First-principles data

At the rMS-RPBEl level, the (001) surface plane of Pt$_{2}$Cu in Cmcm (d$_{slab}$ = 3.9 Å) shows a density of states within about 0.2 eV of the Fermi energy of 1.236 states/eV per atom.
According to vdW-DF3-opt1, TaPtZn$_{2}$ in P4mm has a density of states within about 0.2 eV of the Fermi energy of 0.333 states/eV per atom and a Fermi velocity averaged over the Fermi surface of 5.364 10⁵ m/s.
At the DFT (LDA) level, an ultrathin sheet of CoTe in P4/nmm (thickness 1 layer) shows a density of states within about 0.2 eV of the Fermi energy of 1.213 states/eV per atom.
According to DFT (PBEsol), the (100) surface plane of VZnGa$_{2}$ in I$\bar{4}$m2 (d$_{slab}$ = 5.4 Å) has a density of states within about 0.2 eV of the Fermi energy of 0.778 states/eV per atom, a spin polarization near the Fermi level of -13.19 % and a largest on-site spin moment of 1.852 μB.
According to DFT (r2SCAN), the (110) surface plane of TiPt$_{2}$Cu in P4/mmm (d$_{slab}$ = 11.4 Å) has a density of states within about 0.2 eV of the Fermi energy of 0.361 states/eV per atom.
According to N12, Ta$_{2}$NbWC$_{4}$ in R3m has a density of states within about 0.2 eV of the Fermi energy of 0.350 states/eV per atom.
At the DFT (PBEsol) level, the (100) surface of LaCuZnGa2 in I-4m2 (6.4 Å film) (remark: doubtful) shows a density of states within about 0.2 eV of the Fermi energy of 0.677 states/eV per atom.
At the hybrid DFT (HSE06) level, PtNi5 in P4/mmm shows a density of states within about 0.2 eV of the Fermi energy of 0.401 states/eV per atom, a spin polarization near the Fermi level of -47.38 % and a largest on-site spin moment of 1.106 μB.
At the DFT (PBEsol) level, the (100) surface of YCoSi in P4/nmm (3.9 Å film) shows a density of states within about 0.2 eV of the Fermi energy of 0.700 states/eV per atom.
According to hybrid DFT (HSE06), the (110) surface of FeCo3Ga2 in P4/mmm (8.0 Å film) has a density of states within about 0.2 eV of the Fermi energy of 0.218 states/eV per atom, a spin polarization near the Fermi level of 18.92 % and a largest on-site spin moment of 3.357 μB.
According to HISS, Y$_{5}$P$_{4}$S in I4/m has a density of states within about 0.2 eV of the Fermi energy of 0.153 states/eV per atom.
According to DFT (LDA), CsBiN in C2/m has a density of states within about 0.2 eV of the Fermi energy of 0.559 states/eV per atom.
According to hybrid DFT (HSE06), the (110) surface of WRu2Zn in P4/mmm (8.6 Å film) has a density of states within about 0.2 eV of the Fermi energy of 0.471 states/eV per atom.
At the DFT (r2SCAN) level, Mg$_{2}$La$_{3}$In$_{4}$ in C2/m shows a density of states within about 0.2 eV of the Fermi energy of 0.561 states/eV per atom.
At the GAM level, the (11$\bar{2}$0) surface plane of hexagonal Ni$_{3}$N (d$_{slab}$ = 9.1 Å) shows a density of states within about 0.2 eV of the Fermi energy of 0.717 states/eV per atom.
At the DFT (r2SCAN) level, the (110) surface plane of Mg$_{5}$Rh$_{4}$Pd in P4/mmm (d$_{slab}$ = 6.6 Å) (remark: doubtful) shows a density of states within about 0.2 eV of the Fermi energy of 0.748 states/eV per atom.